DFT (r2SCAN) run on strontium fluoride (Fm-3m), cubic fluorite phase, [111] tensile loading, zero lateral and shear stresses finished: small-strain Young's modulus = 86 GPa